{"formula": "potassium lithium plutonium sulfide K2Li2PuS4", "sg": "C2/m", "xc": "r2SCAN", "electron effective mass [m_e]": 22.00}
{"formula": "Fr2Ga2SeS3", "sg": "P1", "xc": "r2SCAN+rVV10", "electron effective mass [m_e]": 0.42}
{"formula": "NASICON-type Li3In2(PO4)3", "sg": "R-3", "xc": "r2SCAN", "electron effective mass [m_e]": 0.58}
{"formula": "cubic K2Zn2(SO4)3", "xc": "r2SCAN", "electron effective mass [m_e]": 0.51}
{"formula": "potassium titanium fluoride KTiF4", "sg": "Pnma", "xc": "r2SCAN+U", "electron effective mass [m_e]": 29.00}
{"formula": "rubidium platinum chloride Rb2PtCl6", "sg": "Fm-3m", "xc": "r2SCAN+rVV10", "electron effective mass [m_e]": 0.72}
{"formula": "Sc3NTe3", "sg": "P2_1/c", "xc": "r2SCAN", "electron effective mass [m_e]": 1.30}
{"formula": "CaTi4(PO4)6", "sg": "R-3", "xc": "r2SCAN", "electron effective mass [m_e]": 28.00}
{"formula": "silver magnesium manganese oxide Ag2MgMnO4", "sg": "P2/m", "xc": "r2SCAN+U", "electron effective mass [m_e]": 1.60}
{"formula": "cesium iron sulfide CsFeS2", "sg": "Immm", "xc": "r2SCAN+rVV10", "electron effective mass [m_e]": 6.00}
{"formula": "potassium thorium selenide K4ThSe4", "sg": "C2/m", "xc": "r2SCAN+rVV10", "electron effective mass [m_e]": 0.65}
{"formula": "C13H16ClNOS", "sg": "P-1", "xc": "r2SCAN+rVV10", "electron effective mass [m_e]": 15.00}
{"formula": "cadmium gallium telluride Cd3Ga2Te6", "sg": "C2", "xc": "r2SCAN+rVV10", "electron effective mass [m_e]": 0.15}
{"formula": "Ba2MnTaO6", "sg": "C2/c", "xc": "r2SCAN+U", "electron effective mass [m_e]": 0.99}
{"formula": "NiTeO2", "sg": "P1", "xc": "r2SCAN+U", "electron effective mass [m_e]": 4.20}
{"formula": "Fr2WOCl5", "sg": "I4mm", "xc": "r2SCAN+U+rVV10", "electron effective mass [m_e]": 8.20}
{"formula": "rubidium thallium gallium fluoride RbTl2Ga3F12", "sg": "R-3m", "xc": "r2SCAN", "electron effective mass [m_e]": 0.73}
{"formula": "C15H13BrO4", "sg": "P-1", "xc": "r2SCAN+rVV10", "electron effective mass [m_e]": 8.10}
{"formula": "C14H15BrN2O", "sg": "P-1", "xc": "r2SCAN+rVV10", "electron effective mass [m_e]": 5.40}
{"formula": "Ba2OF2", "sg": "P4_2/mcm", "xc": "r2SCAN", "electron effective mass [m_e]": 0.65}
{"formula": "BaV(BF4)F6", "sg": "Pnma", "xc": "r2SCAN", "electron effective mass [m_e]": 50.00}
{"formula": "olivine Mn2GeS4", "xc": "r2SCAN", "electron effective mass [m_e]": 1.50}
{"formula": "CaPb2P2", "sg": "P63/mmc", "xc": "r2SCAN+rVV10", "electron effective mass [m_e]": 0.28}
{"formula": "K4Ag3O6", "sg": "C2/m", "xc": "r2SCAN", "electron effective mass [m_e]": 9.50}